| Formula | Symmetry | Case | Functional | Result |
|---|---|---|---|---|
| HfTeH$_2$ | R3m | (11-20) surface, 10.6 Å thin film | SevenNet-l3i5 (machine-learned potential) | surface energy 0.42 J/m2 |
| Pt$_7$Ag$_5$ | P2/m | - | r²SCAN | formation energy 0.01 eV/atom |